At the HSE06+rVV10 on r²SCAN+rVV10 geometries level, one K atom on free-standing graphene with a four-atom hole (one C and its three neighbours) (remark: the same calculation in r2SCAN+rVV10 missed its lab check) shows an adsorption energy at the most stable site, relative to the isolated atom (positive = bound) of 3.07 eV, a transition-state energy for penetration relative to the free atom of 0.10 eV, a ΔE at the most stable site, relative to an adatom on the defect-free sheet of -1.73 eV and an ETS for penetration vs. adatom on the pristine sheet of 1.44 eV.

At the scalar-relativistic Hartree-Fock level, the Re–Re pair (neutral atoms, isolated) (lowest-energy state found, separate α and β spatial orbitals) (remark: unlike r2SCAN's) shows a net number of unpaired spins at a separation of 0.45 Å of 0.00, a net number of unpaired spins at a separation of 0.9 Å of 4, a net number of unpaired spins at a separation of 1 Å of 4, a net number of unpaired spins at a separation of 1.1 Å of 4, a net number of unpaired spins at a separation of 1.2 Å of 4 and a net number of unpaired spins at a separation of 1.3 Å of 2.

According to rev-vdW-DF2, dissociation of adsorbed Al(C2H5)2Cl into Al(C2H5)2* and Cl* on Al-terminated Al3Ta(110) (remark: this method puts whole depositions too far uphill) has a ΔEr (each adsorbed species calculated separately) of 0.47 eV.

At the transition-state theory on r²SCAN+rVV10 level, an isolated O atom on suspended monolayer h-BN with one B monovacancy (remark: not checked against measurements; a lower path may be missing; only between two bound sites, not for getting free; leaving the opening costs more; rough, by a factor of ten or more; no tunnelling) shows a log10 of the rate constant in s⁻¹ for crossing the barrier through the sheet from the landing site at 25 °C of 4.5, a log10 of the prefactor for crossing the barrier through the sheet in s⁻¹ (from where it lands, 25 °C) of 12.8, a log10 of the rate constant in s⁻¹ for crossing the barrier through the sheet from the landing site at 400 °C of 9.2 and a log10 of the prefactor for crossing the barrier through the sheet in s⁻¹ (from where it lands, 400 °C) of 12.8.

According to DFT-r2SCAN, an H on metal at an O vacancy holding two H (charge 0) in amorphous In-Ga-Zn oxide (In:Ga:Zn = 4:2:3) (remark: such values missed their lab check, which had only other elements; a learned potential made the glass) has an average absolute value of C_Q(²H) across 10 sites of 0.059 MHz, a ²H nuclear quadrupole coupling constant C_Q (absolute value, minimum over 10 sites) of 0.033 MHz, an upper end of the range of ²H C_Q magnitudes at 10 sites of 0.093 MHz and a variability (1 SD) in the magnitude of the ²H QCC (C_Q) across 10 sites of 0.020 MHz.

At the RPBE-D3//r²SCAN+rVV10 level, adsorbed AlCl3 on fluorinated bixbyite-phase Y2O3(111) with an F density of 9.3 nm⁻² (molecular adsorbate, areal density 0.52 nm⁻²) (remark: not checked against measurements; one of several forms of this termination) shows an adsorption energy referenced to half a gas-phase Al2Cl6 molecule of -1.98 eV.

At the HSE06 on r²SCAN geometries level, an O atom (bonded to 1 In and 2 Zn at 1.87 to 2.02 Å) in amorphous InGaZnO4 with a low mass density of 5.24 g cm⁻³ (quenched sample no. 7, free of defects) (remark: such values missed their lab check; a learned potential made the glass) shows a ¹⁷O C_Q of 4.83 MHz.

At the DFT-r2SCAN level, the point defect C_N in wurtzite AlN shows a Bader charge on C for defect charge state q = +5 of 0.58 e, a Bader charge on C for defect charge state q = +1 of -2.03 e, a Bader charge on C for defect charge state q = 0 of -2.56 e and a Bader charge on C for defect charge state q = -1 of -3.10 e.

At the transition-state theory on r²SCAN+rVV10 level, the reaction OH* + PhSH → SPh* + H2O (PhSH = benzenethiol) on methylated a-SiO2 (SiOCH model) with 2.8 Si-CH3 and 1.4 OH per nm² (surface cell area 1.45 nm², p = 10 Pa) (remark: not checked against measurements; one patch of a glass that a learned potential made; the slab may have a lower form) shows an activation energy from the local Arrhenius slope for gaseous product desorption at 250 °C of 0.25 eV, a log10(ν_des / s⁻¹) of the gaseous product at 250 °C of 14.4 and a log10 of the desorption rate constant of the gaseous product in s⁻¹ at 250 °C of 12.0.

According to ωB97M-V/C-PCM//B3LYP-D4, the aqueous oxidation of the Ge-H bond of GeH2(SiH3)-H (a cluster model of SiGe) by H2O2 (3 further explicit waters, etchant at 1 mol/L, one-step oxidation) (remark: this method missed its lab check; B3LYP-D4 and ωB97M-V disagree, so the saddle may be misplaced; probably too high, as this functional overestimates saddles with a long O-O bond; ωB97M-V's barriers for Ge and SiGe are far above those from measured etch rates) has an overall free-energy barrier ΔG‡ (25 °C, largest climb from the reactants or any earlier minimum) of 175.1 kJ/mol and a log10(k_Eyring/s⁻¹) per bond at 25 °C with 1 mol/L etchant of -17.9.

According to HSE06 ΔSCF on r²SCAN+rVV10 geometries, an N atom (in C6H18N3Zr; bonded to 2 C and Zr; one of 3 alike) of the adsorbed product of the step Si-H* + Zr(NMe2)4 → Si-Zr(NMe2)3* + HNMe2 on (2×1)-reconstructed Si(100) surface with each dimer atom capped by one H (coverage 0.85 × 10¹⁴ cm⁻²) (remark: its lab check passed, but had no case like this; the product may have lower forms) has a N 1s BE (vs. E_vac of the adsorbate-free surface, one-point calibration to experiment) of 402.97 eV.

At the PBE0-D3(BJ)//ωB97X-D3(BJ) level, gaseous Te(iPr)⁺ (triplet, cation of: isopropyltellurium) (remark: the singlet is spin-contaminated, so the true gap is probably about twice this) shows an electronic energy of the singlet state with respect to the triplet state of 0.36 eV.

At the HSE06 on r²SCAN geometries level, a Zn atom (bonded to 4 O; 3.89 Å from the defect) at an O vacancy holding two H (charge 0; as two H on metals; the missing O was bonded to 2 Ga and 1 Zn; nearest metals Ga at 1.7 Å, Zn at 1.9 Å, Ga at 2.9 Å, Zn at 3.4 Å and Zn at 3.6 Å) in amorphous ternary oxide containing gallium and zinc in a mole ratio of 1 to 5 (remark: such values missed their lab check; a learned potential made the glass; includes a lasting rearrangement of the glass) shows a nuclear quadrupole coupling constant C_Q of ⁶⁷Zn of -22.8 MHz.

According to RPBE//rev-vdW-DF2, a layer of adsorbed C5H5 on a Ru(10-15) slab (lateral cell area: 1.69 nm²) (remark: not checked against measurements) has an integral formation energy per adsorbate at 4.1 nm⁻², CH4(g)/H2(g) references of 6.47 eV.

According to DFT-PBEsol, ZnO (wurtzite), Mg content 33.3% of cation sites ((0001)-oriented film at -1% biaxial strain, single Zn32Mg16O48 special quasirandom structure) (remark: the same calculation in HSE06 missed its lab check) has a calculated VBM–CBM gap (counting any defect levels) of 1.47 eV.

At the PBEsol with a finer k-mesh on r²SCAN+rVV10 geometries level, the Mo/o-Hf0.5Zr0.5O2/Mo stack in short circuit ((001)-oriented Pca2_1 film, (110)-oriented metal) (8 cation planes thick, ordered alloy, bcc Mo strained to fit the film, abrupt single-domain model, polarization counted from cubic fluorite, polarized from bottom to top, with one O vacancy in the outermost layer at the top interface, one per 79 Å², neutral cell) (remark: not checked against measurements) shows a ΔE_vac (ref. O2, 0 K, uncorrected) of 4.03 eV.

At the PBE0-D3(BJ)//ωB97X-D3(BJ) level, the gas-phase dissociative electron attachment e⁻ + GeH(OMe)3 → Ge(OMe)3 + H⁻ (remark: not checked against measurements) shows a thermochemical onset at 0 K of 2.73 eV.

According to ωB97M(2)//PBE0-D3(BJ), the gas-phase reaction Nb(NtBu)(NEt2)3 + NH3 → Nb(NtBu)(NH2)(NEt2)2 + HNEt2 (remark: not checked against measurements; the barrier from the reactants' complex may be much higher) has a one-step barrier height in enthalpy at 298 K with respect to the free reactants of 31.5 kJ/mol.

At the rev-vdW-DF2 with HSE06 band edges level, the point defect Zn_i in zinc-blende InP in F-43m (chemical potentials referenced to the elemental phases) (remark: a lower state may be missing; not checked against measurements) shows a defect formation energy E^f for a mid-gap Fermi level of 1.39 eV and a stable charge state q at midgap EF of 2 e.

At the DFT-r2SCAN level, an In atom (neighbours O at 2.12, 2.15, 2.16, 2.21 and 2.31 Å; H at 1.88 Å; nearest metal In at 3.02 Å; 1.88 Å from the defect) at an O vacancy holding two H (charge 0; as two H on metals; the missing O was bonded to 3 In and 1 Zn; nearest metals In at 1.9 Å, In at 2.5 Å, In at 2.5 Å, Zn at 2.6 Å and In at 3.6 Å) in amorphous indium gallium zinc oxide with an atomic ratio of In:Ga:Zn = 5:1:3 (remark: such values missed their lab check, which had only other elements; a learned potential made the glass) shows a ¹¹⁵In nuclear quadrupole coupling constant (C_Q) of 182 MHz and an asymmetry ηQ of the quadrupole coupling tensor of 0.34.

At the scalar-relativistic r²SCAN level, a two-atom system of uncharged S and K in free space (lowest-energy state found, separate α and β spatial orbitals) shows a net number of unpaired spins at a separation of 1 Å of 1, a net number of unpaired spins at a separation of 1.1 Å of 1, a net number of unpaired spins at a separation of 1.2 Å of 1, a net number of unpaired spins at a separation of 1.3 Å of 1, a net number of unpaired spins at a separation of 1.4 Å of 1 and a net number of unpaired spins at a separation of 1.5 Å of 1.

According to RPBE//r²SCAN+rVV10, the etch step (*C)3Si(OH) + HF(g) + HF(g) → (*C)3SiF + HF(g) + H2O(g) (HF replacing OH, with a second HF as the proton's relay) on 4H-SiC(0001), with one OH on each top Si atom (A = 0.98 nm² per surface cell) (remark: r2SCAN+rVV10 missed its lab check on barriers; on the hexagonally stacked one of this polytype's two terraces) has an intrinsic activation energy (relative to the adsorbed reactant) of 2.31 eV, an ETS − E_separated reactants of 1.91 eV and a reverse activation energy from the adsorbed products of 2.55 eV.

According to rev-vdW-DF2//r²SCAN+rVV10, WF6 adsorbate on a bare α-Al2O3(0001) slab (molecular adsorbate, areal density 0.73 nm⁻²) (remark: not checked against measurements; partly dissociated, with a bond stretched by over 18%; at best metastable, as a reacted form is lower in r2SCAN+rVV10; a bond of the surface opens) has an energy of adsorption, negative when adsorption is favorable of -1.85 eV.

According to r²SCAN+rVV10, wurtzite AlN with Zn on 25% of the cation sites and Si on 25% of the cation sites (stress-free, one quasi-random Al24Zn12Si12N48 cell, single domain) (remark: this method missed its lab check) has a d33 of 3.6 pm/V, a d31 of -1.7 pm/V, a d15 of -2.8 pm/V and a clamped-film piezoelectric coefficient d33,f along c of 2.74 pm/V.

According to DFT-HSE06, the point defect Mn_Hf in zircon-type HfSiO4 (lowest-energy configuration for each charge state) (remark: not checked against measurements) has an acceptor ionization energy (0/−) of 1.30 eV, a d(ET − EV)/dp, 0/-1 level of 16 meV/GPa and a d(EC − ET)/dp, 0/-1 level of 9 meV/GPa.

According to PW6B95-D3(BJ)//ωB97X-D3(BJ), the gas-phase reaction HfI4 + Si(OCH3)(OSiH3)3 → Hf(CH3O)I3 + SiI(OSiH3)3 (second reactant: a molecular model of a methoxy group; surface modeled: silica) (remark: not checked against measurements; the saddle lies below the separated products; another of the model's groups binds in the highest saddle, which may lie too low) has a singlet TS enthalpy relative to isolated reactants (T = 298 K) of -17.1 kJ/mol.

At the r²SCAN molecular dynamics level, the recoil ejection of O from the surface of rearranged form of bare β-Ga2O3(010) (PKA: outermost O with 2 O–Ga bonds to the surface, E_PKA = 8.276 eV, direction: outward normal, cell: 1.37 nm², temperature: 0 K, one trajectory) shows a m(O) within the atomic spheres at t = 73.04 fs of 1.46 μB.

According to r²SCAN-D4/SMD//B3LYP-D4, the aqueous oxidation of the Ge-Ge bond of GeH(OH)2-GeH3 (a cluster model of germanium) by H2O2 (3 further explicit waters, etchant at 1 mol/L, multistep oxidation) (remark: this method missed its lab check; in ωB97M-V/SMD it lies below a neighboring minimum, so is no barrier from that side) has a free energy of activation from the separated reactants to the first transition state at 25 °C (Ge–O bond formation with 2 hydrogen transfers) of 61.7 kJ/mol.

According to DFT-r2SCAN, one N atom replacing one O atom in amorphous In-Zn oxide (In:Zn atomic ratio 5:1) (at an O site with original In–O bond lengths of 2.08, 2.13, 2.17 and 2.27 Å) (remark: a learned potential made the glass; not checked against measurements, and a related check on crystals missed; the RPA puts such levels lower in energy; one site in one model) has an E_CBM - E(+/−) of 0.39 eV.

According to PBEsol + transition-state theory with r²SCAN vibrations, the Si adatom on RhSi(111) (B20 phase, Si-terminated) (unreconstructed, termination with the lowest surface energy) (remark: the same calculation in r2SCAN missed its lab check on pure metals' adatoms; this ideal face wouldn't be stable in equilibrium) has a log10 of the defect diffusion coefficient in cm²/s at 300 °C of -10.3, a log10 of the surface mass-transport diffusivity δD (cm³/s) at 100 °C, stoichiometric crystal of -34.3, a log10 of the surface mass-transport diffusivity δD (cm³/s) at 300 °C, stoichiometric crystal of -25.6 and a log10 of the surface mass-transport diffusivity δD (cm³/s) at 400 °C, stoichiometric crystal of -23.2.

According to harmonic transition-state theory on optB88-vdW//rev-vdW-DF2, the reaction IrCp(CO)2* + O* → IrCp(CO)* + CO2* on Ir(111) (remark: the same calculation in rev-vdW-DF2 missed its lab check on barriers; a lower minimum than the products' lies just after the saddle; only an estimate, as no saddle converged) has a log10(k_rev/s⁻¹) at 300 °C, per site at unit coverages of 7.0.

According to DFT-r2SCAN, P→Rh substitution (P in place of Rh) at the Σ3 (112)[1-10] symmetric tilt GB in CsCl-structure RhAl (substitutional at the most compressed Rh site, one solute per 0.87 nm²) (remark: not checked against measurements) has a bulk-to-segregation-site energy difference for the solute, substitutional in bulk RhAl as reference (negative = exothermic segregation) of -0.43 eV.